Computed values

When an O atom (bonded to 2 In, 1 Ga and 1 Zn; 2.82 Å from the defect) at interstitial H (charge -1; as a hydroxyl; nearest metals Ga at 2.3 Å, In at 2.8 Å, In at 2.9 Å, In at 3.2 Å and In at 3.3 Å) in non-crystalline InGaZnO₄ is calculated with r²SCAN (remark: such values missed their lab check; a learned potential made the glass; it may ionize in a larger cell; metals trap two of the electrons, and in HSE06 such forms are almost never as stable as charge +1), the nuclear quadrupole coupling constant C_Q of ¹⁷O is 2.31 MHz and the EFG tensor asymmetry is 0.46.
When an O atom (bonded to 3 In at 1.97 to 2.16 Å) in amorphous indium gallium zinc oxide with an atomic ratio of In:Ga:Zn = 4:2:3 (defect-free, quenched sample 5) is calculated with r2SCAN with semicore states (remark: such values missed their lab check; a learned potential made the glass), the nuclear quadrupole coupling constant C_Q of ¹⁷O is -4.05 MHz.